Computed values

free-standing (001) slab of antipolar orthorhombic (Pbca) Hf$_{0.5}$Zr$_{0.5}$O$_2$ with 6 cation layers, indexed on a 10.0 × 5.2 × 5.1 Å cell, Hf and Zr in alternate planes, bare, doped with 1 La for Hf and 1 interstitial H per 53 Å² cell, dopants in the second cation layer | r²SCAN+rVV10 (remark: this method missed its lab check; includes a rearrangement of a face with the dopants in the middle) | segregation energy from the film's middle (negative if favorable): -1.099 eV per La